Calculated properties

Q: What does HSE06 give for CsH₄AlO₂F₄ (space group C2/c, #15)?
A: The lattice parameter along the a axis is 11.54 Å, the b lattice parameter is 6.722 Å and the c-axis lattice parameter is 8.909 Å.

Task: estimate the SevenNet-l3i5 (machine-learned potential) result for Fe₅CoNi₄ (space group P4/m, #83) (remark: doubtful: it relaxed to a cell whose proportions differ from the given one's by over 8%).
Answer: heat of formation -0.09 eV per atom

Task: estimate the PBEsol+D3 result for TlGeSbBr6 (space group P312).
Answer: theoretical widest gap in the density of states around E_F 1.893 eV and theoretical HOMO-LUMO energy gap ΔE_HL 1.893 eV

Q: What does HSE06 give for Zr substituting for Hf in Hf2GaN (space group R-3m) (1 in 14)?
A: The density of states within about 0.4 eV of the Fermi energy is 0.286 states/eV per atom.